First-principles data

Crystal & Space group & System & Method & Remark & Result \\
\hline
bixbyite yttrium oxide & - & Cu on the Y site ($\mathrm{Cu_{Y}}$), Y site with 6 O ligands, mean bond length 2.28 Å, net spin moment 1 μB when the charge is -1 and 0 μB when it is -2 & DD-r²SCAN & it has rearranged away from the named sites; the host also self-traps holes; such values missed their lab check & vertical emission energy for radiative capture of a hole by the defect in charge state -2 2.79 eV; vertical photoionisation energy for hole release from charge state -1 6.13 eV \\
wurtzite AlN & P63mc & Re on Al's site, net spin 1 μB at charge +1 and 0 μB at charge 0 & HISS & such values missed their lab check & vertical emission energy for recombination of a conduction band electron with the defect in charge state +1 2.17 eV; optical ionization energy (vertical) for electron detrapping from charge 0 3.71 eV; vertical emission energy for radiative capture of a hole by the defect in charge state 0 2.91 eV; vertical photoionisation energy for hole release from charge state +1 4.45 eV \\
silicon-I & - & F interstitial defect paired with a substitutional Zn atom ($\mathrm{F_{i}}$–$\mathrm{Zn_{Si}}$), spin magnetic moments of 1 and 0 μB in charge states 0 and -1, respectively & HISS & such values missed their lab check & vertical emission energy for recombination of a conduction band electron with the defect in charge state 0 0.55 eV; optical ionization energy (vertical) for electron detrapping from charge -1 1.02 eV; vertical emission energy for radiative capture of a hole by the defect in charge state -1 0.40 eV; vertical photoionisation energy for hole release from charge state 0 0.87 eV \\
monoclinic HfO2 & P21/c & vacancy of O next to interstitial H, on the O site with 4 Hf neighbours at a mean 2.20 Å, net spin 0 μB at charge -1 and 1 μB at charge -2 & HSE06 & the host also self-traps holes; such energies were too low in their lab check & vertical emission energy for radiative capture of a hole by the defect in charge state -2 4.67 eV \\
wurtzite GaN & P63mc & Li on Ga's site next to interstitial F, net spin 1 μB at charge 0 and 0 μB at charge -1 & HSE06 & the same atoms are lower as another defect; such energies were too low in their lab check & vertical emission energy for recombination of a conduction band electron with the defect in charge state 0 1.40 eV; optical ionization energy (vertical) for electron detrapping from charge -1 2.85 eV; vertical emission energy for radiative capture of a hole by the defect in charge state -1 0.36 eV; vertical photoionisation energy for hole release from charge state 0 1.81 eV \\
α-alumina & R-3c, rhombohedral & N on the O site ($\mathrm{N_{O}}$), spin magnetic moments of 1 and 0 μB in charge states +2 and +1, respectively & DD-r²SCAN & the spin is unsure; such values missed their lab check & vertical emission energy for recombination of a conduction band electron with the defect in charge state +2 5.95 eV; optical ionization energy (vertical) for electron detrapping from charge +1 9.81 eV; vertical emission energy for radiative capture of a hole by the defect in charge state +1 0.34 eV; vertical photoionisation energy for hole release from charge state +2 4.20 eV \\
beta-gallium oxide & - & Be on the Ga site ($\mathrm{Be_{Ga}}$), Ga site with 4 O ligands, mean bond length 1.84 Å, net spin moment 2 μB when the charge is +1 and 1 μB when it is 0 & r2SCAN & the same atoms are lower as another defect; one charge would lose its carrier to a band; such energies were too low in their lab check & vertical emission energy for recombination of a conduction band electron with the defect in charge state +1 2.39 eV \\
4H-silicon carbide & P6$_{3}$mc, hexagonal & Fe on the Si site ($\mathrm{Fe_{Si}}$), at a hexagonal (h) Si lattice site, total spin moment 3 μB in the +1 charge state and 4 μB in the 0 charge state & DD-r²SCAN & the spin is unsure; such values missed their lab check & vertical emission energy for recombination of a conduction band electron with the defect in charge state +1 2.59 eV; optical ionization energy (vertical) for electron detrapping from charge 0 3.18 eV; vertical emission energy for radiative capture of a hole by the defect in charge state 0 0.32 eV; vertical photoionisation energy for hole release from charge state +1 0.91 eV \\